{"formula": "B33 zirconium cobalt", "xc": "r²SCAN+rVV10", "max. atomic moment [Bohr magnetons]": 0.95, "volume magnetization μ_0M [T]": 0.00, "magnitude of the spin polarisation P at the Fermi energy [%]": 0.00, "energy of the lowest non-ferromagnetic order relative to the ferromagnetic state [meV per magnetic atom]": -45}
{"formula": "copper chromium titanium sulfide CuCrTi₂S₆", "sg": "Cm", "case": "element: Cu, temperature: 600, vacancies: 0", "xc": "PET-OMat corrected by r²SCAN, by classical dynamics", "log Cu tracer diffusivity (or upper bound) in the defect-free crystal at 600 K [log₁₀ of cm²/s]": -4.79, "base-10 logarithm of the copper ion conductivity (or its upper limit) in the pristine crystal at 600 K from molecular dynamics using a DFT-corrected interatomic potential [S/cm]": -0.46, "E_a for Cu diffusion (perfect lattice, DFT-corrected MLIP-MD) [eV]": 0.16}
{"formula": "intermetallic Zr₈Sn", "sg": "I4/mmm", "xc": "r2SCAN", "theoretical band gap [eV]": 0.00}
{"formula": "Cu2ThO4", "sg": "I41/a", "xc": "r²SCAN+U", "mass density [g/cm^3]": 8.42, "signed distance to the hull of all other phases (positive above) [meV/atom]": 71}
{"formula": "ScHf2Ge3", "sg": "Pnma", "xc": "r2SCAN", "mass density [g/cm^3]": 9.32, "signed distance to the hull of all other phases (positive above) [meV/atom]": 13, "crystal binding energy relative to isolated atoms [eV per atom]": 5.48, "N(E_F) [per eV per atom]": 0.44}
{"formula": "Zn₃Ga₆Al₄Ge₃P₁₆", "sg": "P-43n", "xc": "r²SCAN+rVV10", "volume per atom [Å^3/atom]": 20.1}
{"formula": "nickel platinum sulfide Ni₂PtS", "sg": "I4/mmm", "case": "(001)-oriented surface", "xc": "r2SCAN", "specific surface energy [J/m2]": 0.07}
{"formula": "Al2(TeO3)3", "sg": "P63/m", "xc": "r²SCAN+rVV10", "mass density [g/cm^3]": 4.96, "signed distance to the hull of all other phases (positive above) [meV/atom]": 39, "crystal binding energy relative to isolated atoms [eV per atom]": 4.80}
{"formula": "LiGe₆(BF₄)N₆F₆", "sg": "P-3", "xc": "vdW-DF-cx", "mass density [g/cm^3]": 3.62, "signed distance to the hull of all other phases (positive above) [meV/atom]": 91}
{"formula": "lithium magnesium oxide Li₆MgO₄", "sg": "Fd-3m", "xc": "r2SCAN", "theoretical band gap [eV]": 4.57}
{"formula": "zirconium nitride Zr₃₂N₄₃", "sg": "C2/m", "xc": "r2SCAN", "K_0 [GPa]": 198}
{"formula": "(01-18)-oriented RbGd₂H₂S₂ surface", "sg": "R-3m", "xc": "r2SCAN", "work function [eV]": 2.11}